Calculations on Fe3Al4N5 (C222, No. 21) with r2SCAN yield a mean atomic volume of 10.8 Å^3/atom.
Calculations on Li3GeBO5 (Pna21) with B3LYP yield a mean atomic volume of 9.1 Å^3/atom.
With r2SCAN, we obtain for Ti7C6N (Immm, No. 71) a mean atomic volume of 10.0 Å^3/atom.
Calculations on NaAg3O4 (Pm-3n, No. 223) with HSE06 yield a mean atomic volume of 12.7 Å^3/atom.
With r2SCANh, we obtain for In2Ga13RhO24 (P1) a mean atomic volume of 10.8 Å^3/atom.
Calculations on MgZnO2 (Pmmn, No. 59) with r2SCAN yield a mean atomic volume of 9.5 Å^3/atom.
Calculations on Mg2GeSeBrCl3 (P-3m1, No. 164) with r2SCAN yield a mean atomic volume of 25.9 Å^3/atom.
With r2SCAN, we obtain for La4Co3Si3 (Amm2) a mean atomic volume of 22.3 Å^3/atom.
Calculations on Cd15SnTe16 (I-43m, No. 217) with r2SCAN+rVV10 yield a mean atomic volume of 35.2 Å^3/atom.
Calculations on BiIn3S6 (P2_1/m, No. 11) with r2SCAN+rVV10 yield a mean atomic volume of 23.1 Å^3/atom.
With r2SCAN, we obtain for Sc8C3O6 (P-31m, No. 162) a mean atomic volume of 12.3 Å^3/atom.
Calculations on Hf3NbGaGe7 (Imm2, No. 44) with r2SCAN yield a mean atomic volume of 17.4 Å^3/atom.